When the (010) surface of Al5As3S3 (Pna21) is calculated with r2SCAN+rVV10, the surface energy is 0.71 J/m2.

When the (001) surface plane of LuGaZrSn4O13 (C2/m) is calculated with r2SCAN (remark: may be polar), the surface energy is 1.19 J/m2.

When YIrO4 (P21/c) is calculated with r2SCAN+rVV10, the density is 7.96 g/cm³, the energy above competing phases is 12 meV/atom and the cohesive energy is 6.04 eV/atom.

We ran HSE06 on WMoTeSe3 (P3m1) and found that its computed band gap is 1.19 eV.

When Pb4Zr3TiO12 (Pm) is calculated with HSE06, the computed band gap is 3.92 eV.

We ran r2SCAN on Fe4Ni5Al10 (I4/m) and found that its energy of formation is -0.47 eV/atom.

When SrCuSbSeS2 (Pmn21) is calculated with r2SCAN+rVV10, the bulk modulus is 35 GPa.

We ran HSE06 on Sr4ThC9 (Im-3m) and found that its computed least direct gap is 1.55 eV.

When CsKIn2F6 (Pc) (gap: HSE06, wavelength: 589, thickness: 500) is calculated with an independent-particle absorption spectrum (r2SCAN+rVV10, shifted to HSE06's gap), the computed height of the onset of absorption above the band gap is 0.17 eV, the refractive index at 589 nm is 1.66 and the birefringence at 589 nm is 0.016.

We ran r2SCAN on Na2La2Mn2AlO10 (I4/mmm) (remark: the magnetic order is undecided) and found that its largest atomic moment is 2.12 μB, its magnetisation is 0.31 T, its size of the spin polarisation at Fermi level is 82 % and its lead of parallel spins over the best other order is 1.3 meV per magnetic atom.

When the (02-21) surface plane of BaMnO2 (P3121) is calculated with r2SCAN, the surface energy is 0.92 J/m2.

We ran r2SCAN+rVV10 on Ba2PCl (R-3m) and found that its energy of formation is -2.00 eV/atom.